Within rev-vdW-DF2, the reaction Si3H8* + Cl* → SiH3SiH2SiH2* + HCl* on Mo/Si-terminated tetragonal MoSi2(110) (remark: this method missed its lab check; an adsorbate has partly split) is found to have an activation energy E<sub>a</sub> (reference: reactants adsorbed separately) of 1.10 eV.